Calculated properties

- HfC on AlGaN2(0001): r²SCAN with HSE06 band edges (remark: this method failed its lab check) n-type SBH 3.09 eV, p-type SBH 1.09 eV
- tetragonal MoSi₂(001) deposited on trigonal Rb₂PtC₂(101̄0): r²SCAN+rVV10 with HSE06 band edges (remark: this method failed a lab check: a barrier's change between two metals on one substrate) n-type SBH 1.36 eV, p-type SBH 0.13 eV
- ScNiGa₂/ZnSe(001) Schottky contact: r²SCAN with HSE06 band edges (remark: this method failed its lab check) n-type SBH 0.64 eV, p-type SBH 1.65 eV
- LaGa₂/BP(001) Schottky contact: r²SCAN with HSE06 band edges (remark: this method failed its lab check) n-type SBH 0.82 eV, p-type SBH 1.13 eV
- AuSb2 on 3C-SiC(001): r²SCAN with HSE06 band edges (remark: this method failed its lab check) n-type SBH 0.12 eV, p-type SBH 2.10 eV
- rhombohedral As(0001) deposited on rhombohedral CdCl₂(0001): r²SCAN+rVV10 with HSE06 band edges (remark: this method failed a lab check: a barrier's change between two metals on one substrate) n-type SBH 0.67 eV, p-type SBH 4.19 eV
- TaNi₂/AlGaN₂(0001̄) Schottky contact: r²SCAN with HSE06 band edges (remark: this method failed its lab check) n-type SBH 1.46 eV, p-type SBH 2.72 eV
- V₃Si/ZnO(101̄0) Schottky contact: r²SCAN with HSE06 band edges (remark: this method failed its lab check) n-type SBH -0.11 eV, p-type SBH 2.61 eV
- NiSi₂/Si(110) Schottky contact, with segregated Be: r²SCAN with HSE06 band edges (remark: this method failed its lab check) n-type SBH 0.50 eV, p-type SBH 0.62 eV
- cubic YPt₃(110) deposited on polar orthorhombic ZrO₂(110): r²SCAN+rVV10 with HSE06 band edges (remark: this method failed a lab check: a barrier's change between two metals on one substrate) n-type SBH 2.47 eV, p-type SBH 3.03 eV
- Ga-doped TiSi(001)/Si(111) interface (Ga on Si site), incorporated dose: 1.95x10^14 at/cm2: r²SCAN (remark: an idealized interface; this method failed its lab check) n-type Schottky barrier height 0.61 eV, p-type Schottky barrier height 0.16 eV
- Pnnm Ti2Se(010) on Pnma SrY2O4(100): r²SCAN+rVV10 with HSE06 band edges (remark: this method failed a lab check: a barrier's change between two metals on one substrate) n-type SBH 1.87 eV, p-type SBH 3.43 eV
- hexagonal MoC(112̄0) deposited on rhombohedral CaMgC₂O₆(101̄1): r²SCAN+rVV10 with HSE06 band edges (remark: this method failed a lab check: a barrier's change between two metals on one substrate) n-type SBH 2.78 eV, p-type SBH 4.41 eV
- YGa6 on Si(001): r²SCAN with HSE06 band edges (remark: this method failed its lab check) n-type SBH 0.18 eV, p-type SBH 0.94 eV
- Ru₂Si/InAs(110) Schottky contact: r²SCAN with HSE06 band edges (remark: this method failed a lab check: a barrier's change between two contacts on one III–V crystal; this method failed a lab check: a barrier's change between two nitrides or other such compounds on Si or Ge) n-type SBH -0.64 eV, p-type SBH 0.89 eV
- Ta₂C/N-terminated diamond(111) Schottky contact: r²SCAN with HSE06 band edges (remark: this method failed its lab check) n-type SBH 3.45 eV, p-type SBH 1.84 eV
- β-DyH₂(111) deposited on zircon-type TbAsO₄(100): r²SCAN+rVV10 with HSE06 band edges (remark: this method failed a lab check: a barrier's change between two metals on one substrate; 4f levels left out) n-type SBH 0.36 eV, p-type SBH 5.64 eV
- ML SnO/Zn(0001) interface: r²SCAN+rVV10 with HSE06 band edges (remark: this method failed a lab check: a barrier's change between two contacts, against spectra) n-type SBH 1.574 eV, p-type SBH 2.415 eV
- ML GaSe/Ni(111) interface: r²SCAN+rVV10 with HSE06 band edges (remark: this method failed a lab check: a barrier's change between two contacts, against spectra) n-type SBH 0.893 eV, p-type SBH 2.095 eV
- MgCu₂/AlN(101̄0) Schottky contact: r²SCAN with HSE06 band edges (remark: this method failed its lab check) n-type SBH 3.20 eV, p-type SBH 2.41 eV
- P63/mmc Ta2AlC(0001) on F-43m TbNiSb(110): r²SCAN+rVV10 with HSE06 band edges (remark: this method failed a lab check: a barrier's change between two metals on one substrate; 4f levels left out) n-type SBH 0.10 eV, p-type SBH 0.34 eV
- ML SnS/NiSi₂(111) interface: r²SCAN+rVV10 with HSE06 band edges (remark: this method failed a lab check: a barrier's change between two contacts, against spectra) n-type SBH 0.877 eV, p-type SBH 1.261 eV
- interface of Ti(0001) on 4H-SiC(0001): HSE06 (remark: the cell has a built-in field; an idealized interface; the same calculation in r2SCAN failed its lab check on Si and Ge) n-type Schottky barrier height 1.06 eV, p-type Schottky barrier height 2.08 eV
- Ag(001) on top of ScPO₄(100) (zircon type): r²SCAN+rVV10 with HSE06 band edges n-type SBH 1.77 eV
- Li/Si(110) Schottky contact: r²SCAN with HSE06 band edges n-type SBH 0.29 eV, p-type SBH 0.83 eV
- Na(110) on top of ZrO₂(111) (baddeleyite structure): r²SCAN+rVV10 with HSE06 band edges n-type SBH 0.52 eV
- PdCoO₂/β-Ga₂O₃(100) Schottky contact: r²SCAN with HSE06 band edges (remark: this method failed its lab check) n-type SBH 3.10 eV, p-type SBH 1.09 eV [lab value: PdCoO2 on Ga2O3 (β): Schottky barrier for electrons 1.8 eV]
- Pt(001) on top of HfO₂(001) (tetragonal zirconia structure): r²SCAN+rVV10 with HSE06 band edges n-type SBH 2.67 eV [lab value: Pt on HfO2: Schottky barrier for electrons 3.3 eV (film, from band gap minus valence band offset, XPS)]
- ScCu₂Ga/BP(001) Schottky contact: r²SCAN with HSE06 band edges (remark: this method failed its lab check) n-type SBH 0.58 eV, p-type SBH 1.36 eV
- hexagonal Ta₂GaC(0001) deposited on orthorhombic MgGeN₂(010): r²SCAN+rVV10 with HSE06 band edges (remark: this method failed a lab check: a barrier's change between two metals on one substrate) n-type SBH 1.10 eV, p-type SBH 3.07 eV
- MoIr/Ge(001) Schottky contact: r²SCAN with HSE06 band edges (remark: this method failed its lab check) n-type SBH 0.49 eV, p-type SBH 0.16 eV
- P in place of Si at the interface of TaSi2(10-10) on Si(001), 1.12×10¹⁴ per cm²: r²SCAN (remark: an idealized interface; this method failed its lab check) n-type Schottky barrier height 0.43 eV, p-type Schottky barrier height 0.35 eV